[PET-OMat-S (machine-learned potential)] PbHgSTe (P3m1): enthalpy of formation = -0.15 eV/atom
[DFT-LDA] GeZnTe2 (R-3m): enthalpy of formation = -0.12 eV/atom
[GGA-PBEsol] Li3Ag3Sn2 (Pmm2): enthalpy of formation = -0.29 eV/atom
[GGA-PBEsol] ordered MoS0.5Se1.5 (P3m1) (remark: doubtful: it includes the strain energy of another functional's geometry): enthalpy of formation = -0.78 eV/atom
[GGA-PBE] InAlO3 (R-3c): enthalpy of formation = -2.20 eV/atom
[PBE+U] Mn5ZnO8 (F-43m): enthalpy of formation = -1.94 eV/atom
[BLYP] ordered Sc0.5Ga0.5N (R-3m) (remark: doubtful: it includes the strain energy of another functional's geometry): enthalpy of formation = -0.84 eV/atom
[GGA-PBE] Pt4Ge3 (C2/m): enthalpy of formation = -0.23 eV/atom
[SevenNet-0 (machine-learned potential)] Ti4Mo2CN (P-3m1) (remark: doubtful: it relaxed to a cell whose proportions differ from the given one's by over 8%): enthalpy of formation = -0.79 eV/atom
[PBE+D3(BJ)] MgCdCl2Br2 (Cm): enthalpy of formation = -1.49 eV/atom
[r²SCAN] ordered W0.75Mo0.25O3 (P4): enthalpy of formation = -2.24 eV/atom
[GGA-PBEsol] HfCrC2 (P4/mmm) (remark: not the ground state): enthalpy of formation = -0.22 eV/atom